At the optB88-vdW level, AuCu2Al3 [P4/mmm] shows a density of states within about 0.2 eV of the Fermi level of 0.246 states/eV per atom.

At the LAK level, ZrV2C2 [Immm] shows a density of states within about 0.2 eV of the Fermi level of 0.365 states/eV per atom.

At the r2SCAN+SOC level, Heusler Co2FeIn shows a density of states within about 0.2 eV of the Fermi level of 0.633 states/eV per atom, a largest spin moment on one atom of 3.027 μB and a largest orbital moment on one atom, in size of 0.051 μB.

According to rev-vdW-DF2, Ta4AlGe [I422] has a density of states within about 0.2 eV of the Fermi level of 0.608 states/eV per atom.

According to r²SCAN, Co2Cu [P-3m1] has a density of states within about 0.2 eV of the Fermi level of 0.524 states/eV per atom, a mean Fermi velocity of 5.073 10⁵ m/s, a spin polarisation near the Fermi level of -48.84 % and a largest spin moment on one atom of 1.870 μB.

At the r2SCAN+SOC level, LaZr2Si [Cmcm] shows a density of states within about 0.2 eV of the Fermi level of 1.176 states/eV per atom.

At the r²SCAN level, Hf4O [Pm-3m] shows a density of states within about 0.2 eV of the Fermi level of 0.641 states/eV per atom, a shear modulus (Hill average) of 85.51 GPa, a Young's modulus (Hill average) of 214.6 GPa, an elastic constant C11 of 226.3 GPa, an elastic constant C12 of 105.9 GPa and an elastic constant C44 of 108.2 GPa.

At the r²SCAN level, Ti2Pd3NiGe3 [Amm2] (-2.25% biaxial strain in the (001) plane, other dimensions held) shows a density of states within about 0.2 eV of the Fermi level of 0.829 states/eV per atom, an energy relative to the unstrained cell of 18.72 meV/atom and a mean in-plane stress, positive in tension of -9.082 GPa.

According to PBEsol+D3, ZnInBiTe [R3m] has a density of states within about 0.2 eV of the Fermi level of 0.040 states/eV per atom.

At the LDA level, hexagonal tungsten carbide (+2.4% uniaxial strain along [1-100]) shows a density of states within about 0.2 eV of the Fermi level of 0.154 states/eV per atom, a mean Fermi velocity of 5.408 10⁵ m/s, an energy relative to the unstrained cell of 11.11 meV/atom and a uniaxial stress, positive in tension of 14.91 GPa.

At the GGA-PBEsol level, Ir7Al [I4/mmm] shows a density of states within about 0.2 eV of the Fermi level of 0.771 states/eV per atom.

According to rVV10, CuBiSb [I4mm] (remark: doubtful) has a density of states within about 0.2 eV of the Fermi level of 0.493 states/eV per atom and a mean Fermi velocity of 8.923 10⁵ m/s.

According to r²SCAN, AlWTiHf2N5 [Imm2] (-2% uniaxial strain along [010]) has a density of states within about 0.2 eV of the Fermi level of 0.354 states/eV per atom, an energy relative to the unstrained cell of 7.466 meV/atom and a uniaxial stress, positive in tension of -12.00 GPa.

At the revTPSS level, Nb2Mo2CN3 [P3m1] (at 4.5 GPa) shows a density of states within about 0.2 eV of the Fermi level of 0.371 states/eV per atom.

At the revTPSS level, In2SnN [P63/mmc] shows a density of states within about 0.2 eV of the Fermi level of 0.445 states/eV per atom.

According to GGA-PBEsol, TiWB2 [Amm2] has a density of states within about 0.2 eV of the Fermi level of 0.211 states/eV per atom.

At the r²SCAN level, PdNiGe2 [P21/m] (at 12 GPa) shows a density of states within about 0.2 eV of the Fermi level of 0.293 states/eV per atom.

At the GGA-PBEsol level, NiAgBi4 [P4/mmm] shows a density of states within about 0.2 eV of the Fermi level of 0.396 states/eV per atom.

According to OFR2, Pd5Zn3 [Cmmm] (-3% biaxial strain in the (010) plane) has a density of states within about 0.2 eV of the Fermi level of 0.339 states/eV per atom.

According to r²SCAN, Co7Pt [Fm-3m] (+2% biaxial strain in the (001) plane) has a density of states within about 0.2 eV of the Fermi level of 0.810 states/eV per atom, a spin polarisation near the Fermi level of -67.47 %, a largest spin moment on one atom of 2.000 μB and a mean in-plane stress, positive in tension of 3.734 GPa.

At the LDA level, TiCu5 [F-43m] (+1.5% uniaxial strain along [110], other dimensions held) shows a density of states within about 0.2 eV of the Fermi level of 0.710 states/eV per atom.

According to HSE, gold monoselenide [I4/m] has a density of states within about 0.2 eV of the Fermi level of 0.222 states/eV per atom.

At the HSE level, Au3AsSe4 [P-43m] shows a density of states within about 0.2 eV of the Fermi level of 0.311 states/eV per atom.

According to TM, NbVBr6 [Fm-3m] (at 3 GPa) has a density of states within about 0.2 eV of the Fermi level of 0.566 states/eV per atom, a spin polarisation near the Fermi level of -62.76 % and a largest spin moment on one atom of 2.383 μB.

According to v2-sregTM, Sr4Zn3Ga [Pmm2] has a density of states within about 0.2 eV of the Fermi level of 0.844 states/eV per atom.

At the vdW-DF level, FeNi3Ag [Cmcm] shows a density of states within about 0.2 eV of the Fermi level of 0.808 states/eV per atom, a spin polarisation near the Fermi level of -63.66 % and a largest spin moment on one atom of 2.948 μB.

At the GGA-PBEsol level, TaAuGa2 [P4/mmm] shows a density of states within about 0.2 eV of the Fermi level of 0.359 states/eV per atom, a mean Fermi velocity of 5.054 10⁵ m/s, a shear modulus (Hill average) of 48.75 GPa, a Young's modulus (Hill average) of 133.1 GPa, an elastic constant C11 of 209.3 GPa and an elastic constant C12 of 165.1 GPa.

At the TPSS level, yttrium disilicide [P6/mmm] (-1% uniaxial strain along [0001]) shows a density of states within about 0.2 eV of the Fermi level of 0.569 states/eV per atom and a mean Fermi velocity of 7.175 10⁵ m/s.

At the HSE level, Zr2Pt6B [Fm-3m] shows a density of states within about 0.2 eV of the Fermi level of 0.678 states/eV per atom.

According to LDA, TiRu3 [Imm2] (on the lattice of CrRu3) has a density of states within about 0.2 eV of the Fermi level of 0.903 states/eV per atom and a mean Fermi velocity of 3.992 10⁵ m/s.

At the HSE level, HfPd8 [I4/mmm] shows a density of states within about 0.2 eV of the Fermi level of 0.603 states/eV per atom, a shear modulus (Hill average) of 46.44 GPa, a Young's modulus (Hill average) of 127.9 GPa, an elastic constant C11 of 283.6 GPa, an elastic constant C12 of 93.07 GPa and an elastic constant C13 of 152.4 GPa.

At the r²SCAN level, NpFe2Si2 [I4/mmm] (+4.5% biaxial strain in the (001) plane) (remark: doubtful: the cell isn't fully relaxed) shows a density of states within about 0.2 eV of the Fermi level of 0.962 states/eV per atom, a spin polarisation near the Fermi level of 42.19 %, a largest spin moment on one atom of 3.630 μB, an energy relative to the unstrained cell of 114.8 meV/atom and a mean in-plane stress, positive in tension of 12.51 GPa.